Simulation summary

With DFT-PBE, we obtain for rhombohedral ZnTlScO4 (space group R3m) a conduction-band effective mass of 0.22 m0.